Within r2SCAN + T-matrix and Boltzmann transport, N on O's site in α-Al2O3 in R-3c (neutral, 1 unpaired electron, 1e20 defects/cm³, averaged over directions) (remark: this method missed its lab check; leaves out scattering by the defect's spin or reorientation) is found to have a lattice thermal conductivity reduction at room temperature of 2.8 % and a 1/κ_defective − 1/κ_pristine at room temperature of 0.74 m K/kW.